First-principles data

crystal  symmetry  system  theory  remark  result
a-SiOCN containing 11 at.% H (Si40O40N18C10H14 cell)  -  reaction Si-C + H2S → Si-SH + H-C of one molecule with one Si-C bond, at a representative 1.86 Å Si–C bond, attacked Si coordinated by 2 O, 1 N and 1 C, leaving C by 2 H and 2 Si at 109°, 110° and 112° to the bond  transition-state theory on r2SCAN+rVV10  not checked against measurements; the glass is a bond-switching model; no tunnelling or back reaction  log₁₀ A (pre-exponential factor A in s⁻¹, with zero-point correction, 900 °C) 11.5
an O vacancy in amorphous In-Sn-Zn oxide (In:Sn:Zn = 4:1:1)  -  Fermi level at the conduction band minimum, against ½O2  DD-PBE0  a learned potential made the glass; not checked against measurements; some of its traps are shallow in r2SCAN, and may ionise in a larger cell; at some sites another trap is over 1 eV lower  σ of the defect formation energy E^f over all sampled sites for q = 0 0.56 eV
β-Si3N4(0001) with 6.0 NH2 and 6.0 NH per nm²  -  band of the antisymmetric N-H stretch of NH2 bonded to Hf (2 modes per cell) at the reacting site after the step N-Hf(NH2)(NEtMe)2* + NH3 → N-Hf(NH2)2(NEtMe)* + HNEtMe (earlier: Hf(NEtMe)4 binds at N-H and loses NEtMe as HNEtMe, then NH3 replaces the grafted group's NEtMe with NH2, releasing HNEtMe), 1.5 nm² cell  rev-vdW-DF2  the product may have lower forms  average interatomic distance in the bonds that stretch 1.022 Å
diamond cubic silicon  Fd-3m, No. 227  bismuth at a substitutional site next to tellurium at a substitutional site, charge 0, spin 1/2, about C3v symmetry, nucleus: Si with 3 Si at 2.33 to 2.34 Å and 1 Te at 2.58 Å, with the most spin, mean of 3 alike  PBEsol on HSE06 geometries  probably depends on the cell's size  atomic spin population (Voronoi partitioning) 0.070 electrons
galena (lead sulfide)  Fm-3m, No. 225  manganese atom occupying a lead lattice site  r2SCAN+rVV10  -  net atomic charge of Mn from Bader analysis, defect charge state 0 1.25 e
hydroxylated m-HfO2(001) surface at a bridging OH coverage of 7.6 nm⁻²  -  band of the O-H stretch of OH bonded to two Hf (4 modes per cell), simulation cell of 1.1 nm²  rev-vdW-DF2  -  average interatomic distance in the bonds that stretch 0.971 Å
vitreous HfSiO4  -  reaction Si-O + NH3 → Si-NH2 + H-O of one molecule with one Si-O bond, for one 1.6 Å Si–O bond chosen for its low-energy transition state, attacked Si coordinated by 4 O, leaving O by 2 Si, Si–O–Si angle 130°  rev-vdW-DF2 on r2SCAN+rVV10 geometries  barely checked against measurements; a learned potential made the glass; probably about 0.2 eV too low, to judge by coupled cluster on molecules; the search is unsure in glasses with a metal; the attacked bond doesn't fully break  energy of the transition state with respect to the separated reactants (free molecule and glass) 0.36 eV
H/Ge(110) (H-capped everywhere but the reacting site)  -  gain peak (mostly the symmetric B-H stretch of BH2 bonded to Ge) in the infrared difference spectrum (after less before, reacting groups only, field normal to the surface, 20 cm-1 line width) of the step BH3(g) → BH2* + H* (at two bonded surface atoms (bare Ge and bare Ge)), simulation cell of 1.4 nm²  r2SCAN+rVV10  not checked against measurements; the product may have lower forms  IR intensity gain per cell, expressed as a single line of equal peak height 31 km/mol
bare Au(111)  -  ordered monolayer of the carboxylic acid C12H24O3 (R-COOH → RCOO* + ½ H2, R = 11-hydroxyundecyl), 3.92 molecules per nm², 2 per cell  rev-vdW-DF2  this kind of calculation missed its lab check; such tilts were far too large; without the herringbone reconstruction  mean polar angle of the tail axes w.r.t. the surface normal 50 degrees
C_i near the SiO2/Si3N4 interface  -  1.3 Å into the amorphous SiO2 from interface 2, bonded to 1 N + 1 O + 1 Si at charge +2, bonded to 1 O + 2 Si at charge -2  r2SCAN  one site in one model; the defect moves or rebonds away from this site; its depth differs with its charge; the same calculation in HSE06 missed its lab check  U_eff = E(q+1) + E(q−1) − 2E(q) at q = +1 -1.09 eV; U_eff = E(q+1) + E(q−1) − 2E(q) at q = 0 3.07 eV
TiB2  P6/mmm  Sn on B's site, rich limits set by the pure elements or spontaneous vacancies, ignoring other compounds  optB86b-vdW on r2SCAN geometries  not checked against measurements; may not be converged with the cell's size  Sn impurity formation energy in the Ti-rich limit, referenced to bulk Sn 7.09 eV; Sn impurity formation energy in the B-rich limit, referenced to bulk Sn 8.74 eV
vapor-phase conversion of WOF4 and SiCl3 into WOF3 and SiCl3F by an abstraction mechanism  -  -  ωB97X-D3(BJ)  -  ΔS_rxn at 298 K and 1 bar 21.4 J/(mol K); ZPE contribution to the enthalpy of reaction -0.5 kJ/mol
excess Ni atom in non-crystalline Hf2Si2O5N2  -  charge state q = 0, arithmetic mean over cells  DD-PBE0 on r2SCAN geometries  not checked against measurements; a learned potential made the glass; an electronic state is unsure  barrier to diffuse 10 Å from its lowest-energy site 1.98 eV
a-In–Ga–Zn–O with cation ratio In:Ga:Zn = 10:1:1  -  In atom (with a share of the trapped electrons; neighbours O at 2.09, 2.19 and 2.26 Å; nearest metal Ga at 2.71 Å; 2.02 Å from the defect) at an O vacancy holding one H (charge -1; as H on metal; the missing O was bonded to 4 In; nearest metals In at 2.0 Å, In at 2.5 Å, In at 2.5 Å, Ga at 2.7 Å and In at 3.2 Å)  r2SCAN  not checked against measurements; a learned potential made the glass; it may ionize in a larger cell; metals trap two of the electrons, and in HSE06 such forms are almost never as stable as charge +1; includes a lasting rearrangement of the glass; without the cell's charged background, about 0.2 eV higher per unit of positive charge; with the core hole its sign may differ  initial-state In 1s core-level binding energy shift relative to the In average in the defect-free film 0.19 eV; In 1s binding energy shift in the initial-state approximation, relative to the same atom without the defect -0.56 eV
the aqueous conversion of [Mn(C6H4O2)(OH)(H2O)2]⁻ (distorted trigonal bipyramidal, sextet, ligand bound by 2 phenolic O) to [Mn(C6H4O2)(OH)(H2O)]⁻ (tetrahedral, sextet, ligand bound by 2 phenolic O)  -  balanced by liquid water; ligand, in any protonation state: catecholate  r2SCAN-D4/SMD//B3LYP-D4 with no outer waters  not checked against measurements  standard Gibbs energy change at 25 °C -1.2 kJ/mol
polar orthorhombic (Pca21) ZrO2 with Si on 3.12% of the cation sites and Ti on 3.12% of the cation sites  -  stress-free, one quasi-random Zr30SiTiO64 cell, uniform polarization reversal with the polar and spacer layers swapping roles  r2SCAN+rVV10  not checked against measurements; the polar phase is strongly distorted  reaction energy of polarization switching, E_final − E_initial, without dopant rearrangement -0.1 meV per formula unit; Psp (half the switching charge along c) 33.8 μC/cm²
ligand-exchange pathway from ScCl3 + BBr3 to ScBrCl2 + BBr2Cl in the gas phase  -  -  ωB97X-D3(BJ)  -  R_Sc–Cl (reacting bond in reactant 1) 2.27 Å; Mayer bond order of the first reactant's reacting scandium–chlorine bond 1.09; Hirshfeld charge of Sc in the first reactant 0.70 e; B–Br bond length (reacting bond, second reactant) 1.89 Å; Mayer bond index for the B-Br bond that reacts in the second reactant 1.38; Hirshfeld charge of the boron atom in the second reactant 0.09 e
reaction Ru(dmbd)(CO)2* → Ru(dmbd)(CO)* + CO* on Ru(10-15)  -  dmbd: 2,3-dimethylbutadiene  harmonic transition-state theory on r2SCAN+rVV10//rev-vdW-DF2  the same calculation in rev-vdW-DF2 missed its lab check on barriers; a bond is so stretched that an adsorbate may be little more than its pieces; the path may not begin at the reactant's pose; no saddle, as the path falls straight to the products  base-10 logarithm of the forward reaction rate constant in s⁻¹ at 200 °C 12.4; base-10 logarithm of the forward reaction rate constant in s⁻¹ at 300 °C 12.5; base-10 logarithm of the forward reaction rate constant in s⁻¹ at 400 °C 12.6
B1 ZnO with 1 substitutional Be on the Zn sublattice per 16-formula-unit supercell  -  fully relaxed  PBEsol  not checked against measurements  energy relative to 0.937 wurtzite ZnO + 0.063 wurtzite BeO 308.4 meV per formula unit
amorphous oxide of In and Zn in the atomic ratio 1:5  -  Zn atom (bonded to 4 O; to 5 O without the defect; 3.03 Å from the defect) at interstitial H (charge +1; as a hydroxyl; nearest metals Zn at 2.2 Å, Zn at 2.4 Å, Zn at 2.5 Å, Zn at 2.6 Å and Zn at 3.0 Å)  r2SCAN  such values missed their lab check; a learned potential made the glass; includes a lasting rearrangement of the glass  ⁶⁷Zn quadrupole coupling C_Q (eQV_zz/h) 21.8 MHz; quadrupole asymmetry parameter η 0.74
pre-reaction complex of the gas-phase ligand exchange WH(O)F3 + BH3 → WH2(O)F2 + BH2F  -  S = 0  PW6B95-D3(BJ)//ωB97X-D3(BJ)  not checked against measurements  ΔH_298 with respect to the isolated reactants -110.3 kJ/mol
α-gallium nitride  -  beryllium atom occupying a gallium lattice site next to a magnesium atom occupying a gallium lattice site, spin state with total moment 1 μB for defect charge -1 and 0 μB for defect charge -2  HSE06  the pair isn't bound at some charges; from an extrapolated curve; such barriers missed their lab check, and real ones can be far lower  electron capture barrier from Marcus theory (initial charge state -1) 1.21 eV; hole capture barrier Eb (classical, CCD, initial charge state q = -2) 0.14 eV; nonradiative hole capture barrier in the Marcus approximation, charge state -2 before capture 0.05 eV
a-In–Ga–Zn–O with cation ratio In:Ga:Zn = 1:3:6  -  O atom (bonded to 1 Ga and 2 Zn; 3.83 Å from the defect) at an O vacancy (charge 0; the missing O was bonded to 1 Ga and 3 Zn; nearest metals Zn at 1.5 Å, Ga at 2.2 Å, Zn at 2.4 Å, Zn at 2.6 Å and Ga at 3.1 Å)  r2SCAN  not checked against measurements; a learned potential made the glass; it may ionize in a larger cell; with the core hole its sign may differ  initial-state O 1s core-level binding energy shift relative to the O average in the defect-free film -0.24 eV; O 1s binding energy shift in the initial-state approximation, relative to the same atom without the defect -0.28 eV
Os2Al3  I4/mmm  free-standing 1.88 nm thick (101) film, 31 atomic layers, both faces Al-terminated and cut 0.59 Å above the next Al layer, 300 K, current along [1-1-1]  r2SCAN  not checked against measurements; magnetic here, unlike the bulk, perhaps spuriously; functionals differ widely on its moments  conductance per unit width in the ballistic limit 5.03 G₀/nm; ballistic conductance normalised to cross-sectional area 0.207 ×10¹⁵ S/m²; (G_bal/A)/(G_bal/A)_bulk 0.691; conductivity relative to bulk at the same constant relaxation time 0.491; majority-spin ballistic conductance fraction G_maj/(G_maj + G_min) 50 %
fluorinated (010) surface of β-Ga2O3, with terminal and bridging F at 2.9 and 8.7 nm⁻² respectively  -  etch step *GaF2 + *O + HF(g) + H2O(g) → *GaF2-F + *O-H + H2O(g) (HF splitting its H-F bond over GaF2 and O, with H2O as the proton's relay), at a site with one Ga that starts bonded to F at 1.75, F at 1.99, O at 1.87, O at 1.87 and O at 2.05 Å, 1.37 nm² cell  RPBE//r2SCAN+rVV10  not checked against measurements; a barrierless path may exist; a higher saddle may lie on the way; the surface is metastable, as it has a lower form  energy barrier from the adsorbed reactants to the transition state 1.12 eV; ΔE‡ measured from the separated reactants -0.16 eV; effective activation energy Ea,eff (largest rise from any state to any subsequent state, desorption included) 1.37 eV
wurtzite-structure ZnO with 25% of its cation sites occupied by Ca  -  (0001) film, +3% biaxial strain, one Zn36Ca12O48 SQS  r2SCAN+rVV10  -  mean Born effective charge of zinc at right angles to the c axis 2.09 e; mean Born dynamical charge of Zn along [0001] or [001] (c axis) 2.06 e; mean Born effective charge of calcium at right angles to the c axis 2.21 e; mean Born dynamical charge of Ca along [0001] or [001] (c axis) 2.38 e; mean Born effective charge of oxygen at right angles to the c axis -2.12 e; mean Born dynamical charge of O along [0001] or [001] (c axis) -2.14 e
water attack on cluster-modeled SiO2 (Si(OH)2F-OSiH3) with Si-O bond rupture in aqueous solution  -  1 extra explicit H2O, pure water, associative mechanism  ωB97M-V/C-PCM//B3LYP-D4  this method missed its lab check; a structure keeps a stray imaginary mode  free energy of intermediate 2 (an adduct) with respect to the isolated reactants at 25 °C 54.3 kJ/mol
W (tungsten)  Pm-3n, No. 223  titanium at a substitutional site, lowest-energy inequivalent site  r2SCAN  -  partial charge on titanium from Bader analysis 1.29 e; μ(Ti) 0 μ_B; defect relaxation volume -0.3 Å^3; shortest Ti-W interatomic distance 2.52 Å
one Mg atom on free-standing monolayer 1H-MoTe2 with two Te vacancies, one in each face and as close as they can be  -  -  r2SCAN+rVV10  this method missed its lab check; at its deepest site the atom has taken the place of one Mo, which it pushed off  −ΔE_ads at the most stable site, relative to the free atom 1.50 eV; energy change on moving one Mg atom from the bulk to its most stable site 0.31 eV; relative energy of the deepest site (zero: adatom on pristine sheet) -1.15 eV
Sn on the Ru site at the Σ3 (111)[1-10] symmetric tilt grain boundary of CsCl-type RuAl  -  solute coverage 1.62 atoms/nm²  r2SCAN  not checked against measurements; the solute's site lies off the boundary plane  lowest segregation energy relative to the same kind of site in bulk RuAl (negative if bound) -0.03 eV
alpha-Al2O3  R-3c  Mg on Al's site next to Si on Al's site, charge -1, spin 1/2, about C1 symmetry, nucleus: O with 3 Al at 1.80 to 1.92 Å, 2.34 Å from the atom with the most spin  HSE06  this charge is never the stable one  ¹⁷O isotropic hyperfine coupling constant -102 MHz; anisotropic ¹⁷O hyperfine coupling constant b (A∥ = a + 2b) -12.1 MHz; e²qQ/h for ¹⁷O 2.43 MHz; η 0.72; atomic spin population (Voronoi partitioning) 0.089 electrons; Ns↑ − Ns↓ in the atom's PAW sphere 0.011 electrons
CuAl2 (copper dialuminide)  I4/mcm, No. 140  isolated 0.8 nm thick (100) slab, 8 atomic layers, Al termination on both faces, as-cut d12 = 1.09 Å to the subsurface Al layer, ordered H overlayer on the top face, coverage 3.5 atoms nm⁻², T = 300 K, I ∥ [001], atomic-sphere projection  r2SCAN  -  relative contribution of adsorbed hydrogen to the ballistic conductance 1.1 %; relative contribution of atomic layer 1 from the top (aluminum) to the ballistic conductance 9.2 %; relative contribution of atomic layer 2 from the top (aluminum) to the ballistic conductance 9.4 %; relative contribution of atomic layer 3 from the top (copper) to the ballistic conductance 23.4 %; relative contribution of atomic layer 4 from the top (aluminum) to the ballistic conductance 8.4 %; relative contribution of atomic layer 5 from the top (aluminum) to the ballistic conductance 7.6 %